Computed values

Ni substituting for W at the WSi2(110)/Si(111) interface, areal density 1.95 × 10¹⁴ cm⁻² by r²SCAN (remark: another sort of site lies lower; a lone dopant may differ; an idealized interface; this method failed its lab check) => electron barrier 0.33 eV, hole barrier 0.45 eV
monoclinic Ni3Sn4(20-1) on a tetragonal WSi2(101) substrate by r²SCAN+rVV10 => work of separation 2.34 J/m², shortest distance across 2.24 Å, contact potential -0.74 eV
F-43m AlP(110) on Fd-3m Ge(110), fit 3 by HSE (remark: this method missed its lab check) => valence offset (film less substrate) -1.77 eV, conduction offset (film less substrate) -0.22 eV
LiNbO3(11−20) with a Zn(0001) overlayer by r²SCAN+rVV10 with HSE06 band edges => electron barrier 0.58 eV
amorphous Sc0.5Y0.5O1.09N0.27 on GaN by r²SCAN with hybrid band edges (remark: a learned potential made the glass) => hole barrier -0.096 eV
hexagonal Cr2AlC(0001) on an orthorhombic Sr3P4(010) substrate by r²SCAN+rVV10 (remark: this method failed a lab check: work of separation) => work of separation 2.90 J/m²
InAlAs2(110) with a Ti2N overlayer by r²SCAN with HSE06 band edges (remark: this method failed its lab check) => electron barrier 0.43 eV, hole barrier 0.93 eV
rhombohedral PtTe(0001) on a tetragonal SrO2(001) substrate by r²SCAN+rVV10 => shortest distance across 1.86 Å, interface dipole -0.28 eV
Ir(111) on Si-ended RuSi(111) (caesium chloride structure) by r²SCAN+rVV10 => spacing 1.85 Å
Nb(110) on BeAl2O4(101) (olivine structure) by r²SCAN+rVV10 with HSE06 band edges => electron barrier 4.03 eV
tetragonal AlInAs2(001) [zincblende (100)]/tetragonal CdSnP2(100) heterointerface, fit 3 by r²SCAN+rVV10 with HSE06 band edges (remark: not checked against measurements) => valence offset (film less substrate) 0.17 eV, conduction offset (film less substrate) 0.37 eV
hexagonal CdSe(10-10) on a monoclinic ZnV2O6(10-1) substrate by r²SCAN+rVV10 => work of separation 0.39 J/m², shortest distance across 2.40 Å, interface dipole 0.21 eV
ZnO(000-1) with a Pt3Sn overlayer by r²SCAN => interface energy 1.08 J/m²
tetragonal Ga2AsP(100) [zincblende (110)]/tetragonal BaHfN2(001) heterointerface by r²SCAN+rVV10 with HSE06 band edges => valence offset (film less substrate) -0.98 eV, conduction offset (film less substrate) -1.36 eV
film of crystalline Ta3WN4 on Al2O3, interfacial oxygen 4.5 nm⁻² by r²SCAN (remark: a learned potential made the glass) => work function of the parted electrode 6.038 eV
δ-Ni2Si(001) on a cubic ScSb(100) substrate by r²SCAN+rVV10 => work of separation 2.13 J/m², shortest distance across 2.49 Å, contact potential 0.47 eV